First-principles data

| Formula | Space group | Theory | E_f [eV per atom] |
|---|---|---|---|
| BaZnW2Te6 | P-1 | DFT-r2SCAN | -0.56 |
| Ti2MoN4 | Pnma | DFT-r2SCAN | -1.33 |
| ZnGeF4 | Cc | DFT-r2SCAN | -2.32 |
| Rb2NiSe3 | Cmcm | DFT-r2SCAN | -0.89 |
| PtSi2P4 | P2/m | r2SCAN+rVV10 | -0.34 |
| Ba2Bi2OSe4 | C2/m | DFT-r2SCAN | -1.48 |
| Ba2Ag2WTe5 | P1 | DFT-r2SCAN | -0.89 |
| BaGe2NbN5 | Pna21 | DFT-r2SCAN | -0.70 |
| Mg2NiP2 | I-4m2 | r2SCAN+rVV10 | -0.31 |
| filled skutterudite SrFe4Sb12 | - | DFT-r2SCAN | -0.10 |
| TiZnSn6 | P-3 | DFT-r2SCAN | -0.03 |
| BaPt3O4 | Pm-3n | DFT-r2SCAN | -1.07 |
| TiGeO4 | Cmmm | DFT-r2SCAN | -2.56 |
| Be3AlN3 | P63/mmc | DFT-r2SCAN | -1.26 |
| HfZr2C | R-3m | DFT-r2SCAN | -0.53 |
| SrInAlO4 | I4mm | DFT-r2SCAN | -2.56 |